At the M06-SX level, Pt2Al3 (P63/mmc) shows a theoretical band gap of 0.00 eV.

At the rev-vdW-DF2 level, As2SbTe3 (P-3m1) shows a volume of 28.6 Å³ per atom.